First-principles data

Task: estimate the HSE06 hybrid DFT result for As3 O12 Pb2 Sb1 in P312 (remark: doubtful: it includes the strain energy of another functional's geometry).
Answer: ΔH$_{mix}$ relative to PbAs$_2$O$_6$ (P$\bar{3}$1m) and PbSb$_2$O$_6$ (P$\bar{3}$1m) 19.56 meV atom⁻¹